* O vacancy holding one H in amorphous Sn-Zn oxide (Sn:Zn = 2:1), Zn–H–Zn bridge in charge state +1, bonds of 1.63 and 1.71 Å, min. H···O separation 2.75 Å: r²SCAN (remark: a learned potential made the glass; this method's wavenumbers just missed their lab check) highest harmonic vibrational frequency of H 1702 1/cm, Bader charge of the hydrogen atom -0.43 e
* O vacancy holding one H in amorphous In-Si oxide (In:Si = 5:1), Si-bound H in charge state -1, bond length 1.47 Å, min. H···O separation 2.34 Å: r²SCAN (remark: a learned potential made the glass; this method's wavenumbers just missed their lab check) highest harmonic vibrational frequency of H 2240 1/cm, Bader charge of the hydrogen atom -0.75 e
* O vacancy holding one H in amorphous In-Ge oxide (In:Ge = 5:1), H attached to both Ge (1.53 Å) and In (2.43 Å), 2.37 Å from the closest O, charge state q = +1: r²SCAN (remark: a learned potential made the glass; this method's wavenumbers just missed their lab check) highest harmonic vibrational frequency of H 2103 1/cm, Bader charge of the hydrogen atom -0.36 e
* H at an interstitial site in amorphous Sn-Zn oxide (Sn:Zn = 1:2 at. ratio), Zn–H–Zn bridge in charge state -1, bonds of 1.67 and 1.69 Å, min. H···O separation 2.60 Å: r²SCAN (remark: a learned potential made the glass; this method's wavenumbers just missed their lab check) highest harmonic vibrational frequency of H 1597 1/cm, Bader charge of the hydrogen atom -0.45 e
* O vacancy holding one H in amorphous Ga-Sn oxide (Ga:Sn = 1:1), Ga–H–Ga bridge in charge state +1, bonds of 1.61 and 1.82 Å, min. H···O separation 2.48 Å: r²SCAN (remark: a learned potential made the glass; this method's wavenumbers just missed their lab check) highest harmonic vibrational frequency of H 1866 1/cm, Bader charge of the hydrogen atom -0.46 e
* interstitial H in amorphous In-Mg-Zn oxide (In:Mg:Zn = 3:1:2), charge -1, with H bonded to Zn at 1.68 Å, In at 1.78 Å, and 2.42 Å from the nearest O: r²SCAN (remark: a learned potential made the glass; this method's wavenumbers just missed their lab check) highest harmonic vibrational frequency of H 1762 1/cm, Bader charge of the hydrogen atom -0.40 e
* interstitial H in amorphous In-Ga-Sn oxide (In:Ga:Sn = 1:1:1), charge -1, with H bonded to Sn at 1.71 Å, Sn at 2.07 Å, and 2.47 Å from the nearest O: r²SCAN (remark: a learned potential made the glass; this method's wavenumbers just missed their lab check) highest harmonic vibrational frequency of H 1915 1/cm, Bader charge of the hydrogen atom -0.37 e
* a-In-Sn-Zn-O (In:Sn:Zn = 1:1:1) containing an H_i defect, H attached to both Zn (1.57 Å) and In (2.15 Å), 2.52 Å from the closest O, charge state q = -1: r²SCAN (remark: a learned potential made the glass; this method's wavenumbers just missed their lab check) highest harmonic vibrational frequency of H 1736 1/cm, Bader charge of the hydrogen atom -0.43 e
* O vacancy holding one H in amorphous In-Ti oxide (In:Ti = 5:1), Ti–H–Ti bridge in charge state -1, bonds of 1.85 and 1.91 Å, min. H···O separation 2.33 Å: r²SCAN (remark: a learned potential made the glass; this method's wavenumbers just missed their lab check) highest harmonic vibrational frequency of H 1557 1/cm, Bader charge of the hydrogen atom -0.58 e
* substitutional hydrogen on an oxygen site, H_O, in amorphous indium hafnium zinc oxide (In:Hf:Zn = 3:1:2), In–H–In bridge in charge state -1, bonds of 1.75 and 2.36 Å, min. H···O separation 2.52 Å: r²SCAN (remark: a learned potential made the glass; this method's wavenumbers just missed their lab check) highest harmonic vibrational frequency of H 1693 1/cm, Bader charge of the hydrogen atom -0.42 e
* H at an interstitial site in amorphous In-La oxide (In:La = 5:1 at. ratio), In–H–In bridge in charge state -1, bonds of 1.77 and 1.86 Å, min. H···O separation 2.48 Å: r²SCAN (remark: a learned potential made the glass; this method's wavenumbers just missed their lab check) highest harmonic vibrational frequency of H 1947 1/cm, Bader charge of the hydrogen atom -0.44 e
* substitutional hydrogen on an oxygen site, H_O, in amorphous indium gallium magnesium oxide (In:Ga:Mg = 1:1:1), In–H–In bridge in charge state +1, bonds of 1.85 and 2.01 Å, min. H···O separation 2.82 Å: r²SCAN (remark: a learned potential made the glass; this method's wavenumbers just missed their lab check) highest harmonic vibrational frequency of H 1409 1/cm, Bader charge of the hydrogen atom -0.45 e